crystal; space group; case; method; remark; result
Na9Sb2P; C2/m; Ge(Sb) defect, 1 out of 4; HSE06; -; "calculated energy gap between occupied and unoccupied states 0.000 eV; largest single-site spin moment (m_max) 0.246 μB"
Sn6S3SeTe2; P-1; neutral Se-on-S antisite (site 2 of 2), 24-atom cell; r²SCAN; -; calculated energy gap between occupied and unoccupied states 0.000 eV
ordered GaTe0.25Se0.5S0.25; P3m1; In(Ga) defect (site 1 of 4), 1 out of 16; PBE+D3(BJ); -; calculated energy gap between occupied and unoccupied states 0.174 eV
ordered InP0.5Sb0.5; P3m1; -; GGA-PBE; -; "calculated energy gap between occupied and unoccupied states 0.000 eV; calculated largest eigenvalue gap in the neighborhood of the Fermi level 0.328 eV"
α-tungsten trioxide; P4/ncc; Nb(W) defect, 1 out of 8; PBE0; -; calculated energy gap between occupied and unoccupied states 0.000 eV
PbSn3O8; Cmmm; neutral V(Sn) defect (site 1 of 2), simulation box of 24 atoms; vdW-DF-cx; -; calculated energy gap between occupied and unoccupied states 0.000 eV
ordered CaInSb0.25As0.75; R3m; neutral Sb(Ca) defect (site 1 of 2), simulation box of 24 atoms; GGA-PBE; -; calculated energy gap between occupied and unoccupied states 0.000 eV
stannite-type Cu2HgSiTe4; -; Sb(Hg) defect, 1 out of 4; LDA+U; -; calculated energy gap between occupied and unoccupied states 0.000 eV
ordered W0.5Mo0.5S2; P-6m2; Bi(Mo) defect, 1 out of 4; HSE06; doubtful: the step to a band edge, which was taken from another method's bands, may not hold here; calculated energy gap between occupied and unoccupied states 0.000 eV
Ge7Si; P3m1; P substituting for Si, 1 in 4; PBEsol+U; -; calculated energy gap between occupied and unoccupied states 0.000 eV
ordered In0.75Ga0.25P0.75As0.25; R3m; neutral V(As) defect, simulation box of 32 atoms; LDA; -; calculated energy gap between occupied and unoccupied states 0.000 eV
lithium chromium oxide; C2/m; N(O) defect, 1 out of 16; r2SCAN0; -; "calculated energy gap between occupied and unoccupied states 3.043 eV; total spin magnetic moment of the cell 1 μB; largest single-site spin moment (m_max) 2.477 μB"
phenacite-type germanium nitride; -; neutral V(Ge) defect, simulation box of 28 atoms; PBEsol0; -; "calculated energy gap between occupied and unoccupied states 2.046 eV; total spin magnetic moment of the cell 4 μB; largest single-site spin moment (m_max) 0.643 μB"
TiSiC2; P3m1; In(Si) defect (site 3 of 3), 16.7% In doping; PBE0; -; calculated energy gap between occupied and unoccupied states 0.000 eV
ordered Sn0.2Si0.8; Cm; -; GGA-PBE; -; calculated energy gap between occupied and unoccupied states 0.102 eV
stishovite (silica); -; P(O) defect, biaxial ε_∥ = +1% on (001), doping level 1/16; HSE06@PBE; -; "calculated energy gap between occupied and unoccupied states 2.117 eV; total spin magnetic moment of the cell 1 μB; largest single-site spin moment (m_max) 0.339 μB"
ordered In0.5Al0.5N; P3m1; Sn(In) defect (site 3 of 3), 1 out of 9; GGA-PBEsol; -; calculated energy gap between occupied and unoccupied states 0.000 eV
In2AlN3; P3m1; O(N) defect (site 6 of 6), 1 out of 18; r²SCAN; -; calculated energy gap between occupied and unoccupied states 0.000 eV
Bi3Sb3SeTe8; P1; As(Bi) defect (site 3 of 3), 1 out of 6; PBE+D3(BJ); -; calculated energy gap between occupied and unoccupied states 0.079 eV
ordered GaTe0.25Se0.25S0.5; P3m1; Sb(Se) defect, 1 out of 4; PBE+D3(BJ); -; calculated energy gap between occupied and unoccupied states 0.000 eV
CaF2; Fm-3m; neutral F interstitial, 24-atom cell; PBEsol0; -; "calculated energy gap between occupied and unoccupied states 0.000 eV; total spin magnetic moment of the cell 1 μB; largest single-site spin moment (m_max) 0.520 μB"
InGa2PAs2; P3m1; S(As) defect (next to 1 Ga and 3 In), 25% S doping; SCAN; -; calculated energy gap between occupied and unoccupied states 0.000 eV
ordered Hf0.5Zr0.5STe; -; free-standing 2D crystal; GGA-PBE; -; "calculated energy gap between occupied and unoccupied states 0.000 eV; calculated largest eigenvalue gap in the neighborhood of the Fermi level 0.242 eV"
ordered Ga0.875Al0.125As; Cm; Ge(As) defect (site 6 of 6), 12.5% Ge doping; GGA-PBEsol; -; calculated energy gap between occupied and unoccupied states 0.000 eV